Simulation summary

Task: estimate the r2SCAN result for Ir1 O1 Ti3 (space group Cmcm, No. 63).
Answer: imaginary part of the interband dielectric function at 3 eV 17 and imaginary part of the interband dielectric function at 5 eV 9.8

Q: What does r2SCAN give for Au1 Ga2 Sn1 Sr1 (space group Imm2, No. 44)?
A: The imaginary part of the interband dielectric function at 0.5 eV is 95, the imaginary part of the interband dielectric function at 0.75 eV is 49, the imaginary part of the interband dielectric function at 1 eV is 32, the imaginary part of the interband dielectric function at 1.25 eV is 18, the imaginary part of the interband dielectric function at 1.5 eV is 17 and the imaginary part of the interband dielectric function at 2 eV is 18.

Q: What does r2SCAN+rVV10 give for Ba2PtSbN (space group P4/mmm)?
A: The imaginary part of the interband dielectric function at 3 eV is 7.7 and the imaginary part of the interband dielectric function at 5 eV is 6.3.

Task: estimate the r2SCAN result for Ga1 Pu1 (space group Immm, No. 71).
Answer: imaginary part of the interband dielectric function at 0.5 eV 63, imaginary part of the interband dielectric function at 0.75 eV 50, imaginary part of the interband dielectric function at 1 eV 43, imaginary part of the interband dielectric function at 1.25 eV 34, imaginary part of the interband dielectric function at 1.5 eV 29 and imaginary part of the interband dielectric function at 2 eV 24

Q: What does r2SCAN give for ordered YIn₀.₅Ga₀.₅ (space group P4/mmm, No. 123)?
A: The imaginary part of the interband dielectric function at 0.5 eV is 39, the imaginary part of the interband dielectric function at 0.75 eV is 38, the imaginary part of the interband dielectric function at 1 eV is 36, the imaginary part of the interband dielectric function at 1.25 eV is 28, the imaginary part of the interband dielectric function at 1.5 eV is 21 and the imaginary part of the interband dielectric function at 2 eV is 21.

Q: What does r2SCAN give for Ru2 Y2 Zn3 (space group C2/m, No. 12)?
A: The imaginary part of the interband dielectric function at 3 eV is 14 and the imaginary part of the interband dielectric function at 5 eV is 7.4.

Task: estimate the r2SCAN result for B1 In1 Sc2 Zr1 (space group P4/mmm, No. 123).
Answer: imaginary part of the interband dielectric function at 3 eV 17 and imaginary part of the interband dielectric function at 5 eV 10

Q: What does r2SCAN give for Au1 Pd4 Se8 (space group F4̄3m, No. 216)?
A: The imaginary part of the interband dielectric function at 3 eV is 14 and the imaginary part of the interband dielectric function at 5 eV is 3.9.

Q: What does r2SCAN give for Al3 Gd3 Ge2 Os1 (space group P6̄2m, No. 189)?
A: The imaginary part of the interband dielectric function at 0.5 eV is 12, the imaginary part of the interband dielectric function at 0.75 eV is 10, the imaginary part of the interband dielectric function at 1 eV is 13, the imaginary part of the interband dielectric function at 1.25 eV is 16, the imaginary part of the interband dielectric function at 1.5 eV is 18 and the imaginary part of the interband dielectric function at 2 eV is 18.

Q: What does r2SCAN give for Ga2 Ti3 Zn1 (space group P4/mmm, No. 123)?
A: The imaginary part of the interband dielectric function at 3 eV is 14 and the imaginary part of the interband dielectric function at 5 eV is 11.

Task: estimate the r2SCAN result for C2 In1 N1 Nb4 (space group P6̄m2, No. 187).
Answer: imaginary part of the interband dielectric function at 3 eV 17 and imaginary part of the interband dielectric function at 5 eV 12

Q: What does r2SCAN give for Hf2 Ni1 Si3 (space group Fmmm, No. 69)?
A: The imaginary part of the interband dielectric function at 3 eV is 19 and the imaginary part of the interband dielectric function at 5 eV is 13.

Q: What does r2SCAN give for Ni2 Ru1 Ti3 (space group P4/mmm, No. 123)?
A: The imaginary part of the interband dielectric function at 0.5 eV is 83, the imaginary part of the interband dielectric function at 0.75 eV is 54, the imaginary part of the interband dielectric function at 1 eV is 27, the imaginary part of the interband dielectric function at 1.25 eV is 20, the imaginary part of the interband dielectric function at 1.5 eV is 21 and the imaginary part of the interband dielectric function at 2 eV is 14.

Task: estimate the r2SCAN result for Cr1 Ir2 Ni1 (space group I4/mmm, No. 139).
Answer: imaginary part of the interband dielectric function at 3 eV 26 and imaginary part of the interband dielectric function at 5 eV 6.4

Q: What does r2SCAN give for Ge4 Ni6 Y1 (space group P6̄m2, No. 187)?
A: The imaginary part of the interband dielectric function at 0.5 eV is 73, the imaginary part of the interband dielectric function at 0.75 eV is 46, the imaginary part of the interband dielectric function at 1 eV is 28, the imaginary part of the interband dielectric function at 1.25 eV is 23, the imaginary part of the interband dielectric function at 1.5 eV is 21 and the imaginary part of the interband dielectric function at 2 eV is 19.

Task: estimate the r2SCAN+rVV10 result for Au1 Ba2 N1 Rh1 (space group P4/mmm, No. 123).
Answer: imaginary part of the interband dielectric function at 0.5 eV 2.4, imaginary part of the interband dielectric function at 0.75 eV 9.5, imaginary part of the interband dielectric function at 1 eV 13, imaginary part of the interband dielectric function at 1.25 eV 14, imaginary part of the interband dielectric function at 1.5 eV 9.4 and imaginary part of the interband dielectric function at 2 eV 9.2

Q: What does r2SCAN+rVV10 give for La3SbPO (space group P21/m)?
A: The imaginary part of the interband dielectric function at 3 eV is 6.8 and the imaginary part of the interband dielectric function at 5 eV is 6.3.

Q: What does r2SCAN give for Al4 Au1 Ba2 Pt1 (space group Amm2, No. 38)?
A: The imaginary part of the interband dielectric function at 0.5 eV is 48, the imaginary part of the interband dielectric function at 0.75 eV is 39, the imaginary part of the interband dielectric function at 1 eV is 26, the imaginary part of the interband dielectric function at 1.25 eV is 19, the imaginary part of the interband dielectric function at 1.5 eV is 16 and the imaginary part of the interband dielectric function at 2 eV is 11.

Task: estimate the r2SCAN result for P2 Rh3 Sc1 (space group C2/m, No. 12).
Answer: imaginary part of the interband dielectric function at 3 eV 16 and imaginary part of the interband dielectric function at 5 eV 8.6

Q: What does r2SCAN give for Ni2 Zr3 (space group P4/mbm, No. 127)?
A: The imaginary part of the interband dielectric function at 0.5 eV is 103, the imaginary part of the interband dielectric function at 0.75 eV is 66, the imaginary part of the interband dielectric function at 1 eV is 61, the imaginary part of the interband dielectric function at 1.25 eV is 42, the imaginary part of the interband dielectric function at 1.5 eV is 32 and the imaginary part of the interband dielectric function at 2 eV is 20.

Q: What does r2SCAN give for In1 Zn3 Zr12 (space group P4/mmm, No. 123)?
A: The imaginary part of the interband dielectric function at 3 eV is 14 and the imaginary part of the interband dielectric function at 5 eV is 5.9.

Q: What does r2SCAN give for Rh5Zn3 (space group Cmmm)?
A: The imaginary part of the interband dielectric function at 0.5 eV is 129, the imaginary part of the interband dielectric function at 0.75 eV is 81, the imaginary part of the interband dielectric function at 1 eV is 56, the imaginary part of the interband dielectric function at 1.25 eV is 50, the imaginary part of the interband dielectric function at 1.5 eV is 42 and the imaginary part of the interband dielectric function at 2 eV is 26.

Q: What does r2SCAN give for Pt3Ge2 (space group Pnma)?
A: The imaginary part of the interband dielectric function at 0.5 eV is 61, the imaginary part of the interband dielectric function at 0.75 eV is 48, the imaginary part of the interband dielectric function at 1 eV is 40, the imaginary part of the interband dielectric function at 1.25 eV is 31, the imaginary part of the interband dielectric function at 1.5 eV is 25 and the imaginary part of the interband dielectric function at 2 eV is 19.

Q: What does r2SCAN give for BaIn2Sn9 (space group R-3m)?
A: The imaginary part of the interband dielectric function at 3 eV is 13 and the imaginary part of the interband dielectric function at 5 eV is 2.6.